Ag4K2S3 [C2/m], Cd(Ag) center, site multiplicity 4, Wyckoff letter i, coordinates 0.09, 0, 0.01
functional: r²SCAN with HSE06 band edges
(+/0) charge transition level above the VBM: 0.86 eV
(+/0) charge transition level below the CBM: 0.02 eV

Cd7ZnTe8 [F-43m], Te on Zn's site
functional: r²SCAN+rVV10 with HSE06 band edges
(−/2−) charge transition level above the VBM: 1.28 eV
(−/2−) charge transition level below the CBM: 0.33 eV